Within PET-MAD-S 1.6 (machine-learned potential), CdHgZn2S4 (space group Cm, monoclinic) (remark: without LO-TO splitting) is found to have an ω_max(Γ) of 326 cm^-1.